Calculated properties

Within r²SCAN, a (11-20)-oriented ternary skutterudite Rh2Ge3Se3 surface (Se-terminated, with Ge2Se2 beneath, from the bulk band edges) is found to have an E_vac − E_CBM of 4.16 eV.
The (10-11) surface of Pb2Bi2Te5 (space group P-3m1) (ending in Te over Te, Pb, Bi, Pb, Te and Te) was studied in r2SCAN+rVV10, where its workfunction equals 5.00 eV.
a (001)-oriented Y2FeGaC surface (space group P4/mmm) (terminated by a half layer of FeGa, with Y2C beneath) was studied in r²SCAN, where its mean in-plane tensile surface stress equals 0.9 N/m.
Within r2SCAN+rVV10 with HSE06 band edges, a Te-on-Pb antisite defect in PbSnTe2 (space group R3m) (in the growth that favours it most) (remark: further charges may be stable) is found to have an energy of formation for net charge 0 with the electron chemical potential at the VBM of 0.08 eV.
a (100)-oriented Ba2CaSeO6 surface (space group Fm-3m) (CaSeO4-terminated, with O beneath, from the bulk band edges) was studied in HSE06, where its E_vac − E_CBM equals 2.19 eV.
Within HSE06, a H–La defect pair (H_i–La_Hf) in monoclinic hafnia (space group P21/c) is found to have a defect magnetic moment μ in the q = +1 state of 1 μ_B, a defect magnetic moment μ in the q = 0 state of 0 μ_B and a defect magnetic moment μ in the q = -2 state of 0 μ_B.
Within r2SCAN+rVV10 with HSE06 band edges, a Zn-site vacancy in stannite Cu2ZnSiTe4 (space group I-42m) (in the growth that favours it most) (remark: further charges may be stable) is found to have an energy of formation for net charge 0 with the electron chemical potential at the VBM of 1.10 eV, an energy of formation for net charge -1 with the electron chemical potential at the VBM of 1.14 eV and an energy of formation for net charge -2 with the electron chemical potential at the VBM of 1.29 eV.
A Rb-on-Ac antisite defect in Rb3Ac2BiS6 (space group C2/m) (in the growth that favours it most) was studied in r2SCAN+rVV10 with HSE06 band edges (remark: further charges may be stable), where its energy of formation for net charge 0 with the electron chemical potential at the VBM equals 2.63 eV, its energy of formation for net charge -1 with the electron chemical potential at the VBM equals 2.75 eV and its energy of formation for net charge -2 with the electron chemical potential at the VBM equals 3.58 eV.
Within HSE06, Al-site Si in GaAl2N3 (space group Cm) (site 2a at 0.67 0 0.33) is found to have a (+1/0) level relative to the valence band maximum of 4.63 eV and a (+1/0) level's depth below the conduction band minimum of 0.05 eV.
Cr on Y's site in Y2OS2 (space group P21/c) (site 4e at 0.36 0.55 0.25) was studied in r2SCAN with HSE06 band edges (remark: further charges may be stable), where its (+3/+2) level relative to the valence band maximum equals 0.17 eV, its (+3/+2) level's depth below the conduction band minimum equals 3.41 eV, its (+2/0) level relative to the valence band maximum equals 0.71 eV, its (+2/0) level's depth below the conduction band minimum equals 2.87 eV, its (0/-1) level relative to the valence band maximum equals 1.64 eV and its (0/-1) level's depth below the conduction band minimum equals 1.94 eV.
La-site Y in A-type lanthana was studied in HSE06 (remark: a level of Y_La(-1) may be missing; shallow levels aren't counted), where its lower limit of the stable charge-state range equals -1 e.
Within r2SCAN+rVV10, a (010)-oriented Ag2CrTe4 surface (space group Imma) (terminated by a half layer of Ag, with Te beneath) is found to have a workfunction of 4.97 eV.
Al-site Mn in AgAlTeSe (space group I212121) was studied in r2SCAN+rVV10 with HSE06 band edges (remark: further charges may be stable), where its no. of unpaired electrons for defect charge 0 equals 4 and its no. of unpaired electrons for defect charge -1 equals 5.
Within HSE06, O-site F in BaZn2(PO4)2 (space group P21/c) (site 4e at 0.44 0.65 0.62) is found to have a (+1/-1) level relative to the valence band maximum of 4.16 eV and a (+1/-1) level's depth below the conduction band minimum of 1.95 eV.
A Ca-site vacancy in Sr2CaP2 (space group Ibam) (in the growth that favours it most) was studied in r2SCAN+rVV10 with HSE06 band edges (remark: further charges may be stable), where its formation energy with the Fermi level at midgap equals 1.27 eV.
Within r2SCAN+rVV10 with HSE06 band edges, P-site Se in BaP4Te2 (space group Pnma) (site 4c at 0.1 0.25 0.67, in the growth that favours it most) (remark: further charges may be stable) is found to have a formation energy with the Fermi level at midgap of 1.25 eV.